Formula	Symmetry	System	Theory	Result	experiment
hexagonal Th2PdSi3	P6/mmm, no. 191	-	r²SCAN	E_form -0.90 eV/atom	-
orthorhombic SnO	Pmc21, no. 26	-	optB86b-vdW	density 5.88 g/cc	SnO (tetragonal, P4/nmm): density 6.45 g/cm³ (298 K)
hexagonal Fe3GeTe2	P63/mmc, no. 194	-	r²SCAN+rVV10, from the Fermi surface	mean intraband plasma frequency 3.24 eV	-
rhombohedral Bi2SeS2	R-3m, no. 166	temperature: 300, bands: hse06, carriers: electrons, doping: 19	strained cells' stresses (r²SCAN+D4)	input longitudinal modulus for the AMSET calculation 57 GPa	-